Computed values

According to ωB97M-V//ωB97X-D3(BJ), the WO₂Cl₂·CH₃C(O)OH reactant complex preceding gas-phase protolysis to WO₂(CH₃C(O)O)Cl + HCl (in the singlet electronic state) (remark: not checked against measurements) has an enthalpy relative to the separated reactants at 298 K of -66.9 kJ/mol.
According to HISS, a dangling bond on a Ga atom back-bonded to two As and one O, near the interface between Al₂O₃ and In₀.₅Ga₀.₅As(001) terminated by cations (0.5 Å into the In0.5Ga0.5As from interface 2, the lower cation-terminated (001) face of In0.5Ga0.5As against Al2O3, total charge 0, reaction: Ga-F + H2O → Ga-OH + HF) (remark: one path at one site in one model; an end point may not be fully relaxed; the path dips below its end; not checked against measurements) has an energy of the final configuration relative to an isolated uncharged passivated centre and one H₂O molecule in vacuum of 0.19 eV.
At the r2SCAN meta-GGA level, an O atom (bonded to 2 In and 1 Ga; 3.11 Å from the defect) (the higher in coupling of 2 such) at an O vacancy (charge +2; the missing O was bonded to 3 In; nearest metals In at 2.3 Å, In at 2.5 Å, In at 2.8 Å, In at 3.0 Å and In at 3.1 Å) in amorphous In-Ga-Zn oxide (In:Ga:Zn = 4:1:1) (remark: such values missed their lab check; a learned potential made the glass) shows a ¹⁷O C_Q of 5.74 MHz and a quadrupole asymmetry parameter η of 0.16.
At the rev-vdW-DF2 level, the band of the Si-O stretch of OH bonded to Si (mixed with the motion of the slab's own bonds; bend of OH bonded to Si; the higher in wavenumber of 2 such; 2 modes per cell) at the reacting site after the step O-H* + SiMe3(OEt) → O-SiMe2(OEt)* + CH4 on α-cristobalite SiO2(101) with 4.9 single silanols per nm² (1.6 nm² cell) (remark: not checked against measurements; the product may have lower forms) shows a surface-normal component of the infrared intensity per cell of 6.0 km/mol.
At the r2SCAN meta-GGA level, an O atom (bonded to 2 In and 1 Ga at 1.91 to 2.15 Å) in amorphous InGaZnO4 (cooled at 3 K/ps) (defect-free, quenched sample 6) (remark: such values missed their lab check; a learned potential made the glass) shows a ¹⁷O C_Q of 3.96 MHz and a quadrupole asymmetry parameter η of 0.69.
According to HSE06 on r²SCAN geometries, a Ga atom (bonded to 5 O; 2.53 Å from the defect) at interstitial H (charge +1; as a hydroxyl; nearest metals Zn at 2.3 Å, Zn at 2.4 Å, Ga at 2.4 Å, Ga at 2.5 Å and In at 3.0 Å) in amorphous phase of In-Ga-Zn-O with 2:3:1 cation stoichiometry (remark: such values missed their lab check; a learned potential made the glass) has a C_Q(⁷¹Ga) of 22.2 MHz.
According to r2SCAN meta-GGA, (001) cleavage through a layer of substitutional B on Si sites in MoSi₂ (I4/mmm) (C11b, B areal density 2.44 atoms/nm², i.e. 1 per 4 primitive cells of the cleavage plane, no net charge, cleavage between layers separated by 1.33 Å, symmetric Si termination) (remark: not checked against measurements) has a rigid ΔW_sep per B atom (doped minus pure crystal) of 0.00 eV, an ideal cleavage strength (rigid separation) of 35.5 GPa and a relative change in peak traction with respect to the pure crystal of 0.5 %.
According to G0W0@ωB97X-D3(BJ)//ωB97X-D3(BJ), gaseous WCpH (name: (cyclopentadienyl)hydridotungsten) (remark: not checked against measurements) has a vertical ionization energy from occupied level 1 (counted from the HOMO, degenerate levels as one) of 6.1 eV, a vertical ionization energy from occupied level 2 (counted from the HOMO, degenerate levels as one) of 7.1 eV, a vertical ionization energy from occupied level 3 (counted from the HOMO, degenerate levels as one) of 7.2 eV, a vertical ionization energy from occupied level 4 (counted from the HOMO, degenerate levels as one) of 9.9 eV, a vertical ionization energy from occupied level 5 (counted from the HOMO, degenerate levels as one) of 10.1 eV and a vertical ionization energy from occupied level 6 (counted from the HOMO, degenerate levels as one) of 10.3 eV.